DFT results

crystal & symmetry & system & functional & remark & result & experimental value \\
\hline
AsIrZr & #216 & at the lattice parameters of TiIrAs & HSE12s & - & theoretical smallest direct gap 2.346 eV & - \\
CsF6Ge2Rb & #6 & at the lattice parameters of CsKGe2F6 & r2SCAN meta-GGA & - & theoretical smallest direct gap 3.984 eV & - \\
CuSnZr & #186 & +1.5% biaxial strain in (0001), no Poisson relaxation & GGA-PBEsol & - & lowest optical phonon at the zone centre (negative if imaginary) 90.68 cm⁻¹ & - \\
Cu3TaTi4 & #123 & - & SG4 & - & volume 14.8 Å³ per atom & - \\
Al2O4Zn & #63 & - & GGA-PBEsol & - & lowest optical phonon at the zone centre (negative if imaginary) 56.82 cm⁻¹; mean electronic relative permittivity 3.838; long-wavelength refractive index (mean over directions) 1.959 & Al2O4Zn (gahnite, Fd-3m): refractive index = 1.8 (at 589 nm, approximate value) \\
AgAuScY & #216 & - & r2SCAN meta-GGA & - & volume 21.5 Å³ per atom & - \\
CrPdFe2Ni2 & Imm2 & - & r2SCAN meta-GGA & not the ground state & lattice constant c 6.553 Å; mean distance from Ni to its 6 nearest neighbours 2.388 Å & - \\
NiTaTi & #69 & - & AM05 & doubtful: it includes the strain energy of another functional's geometry & formation energy -0.26 eV per atom & - \\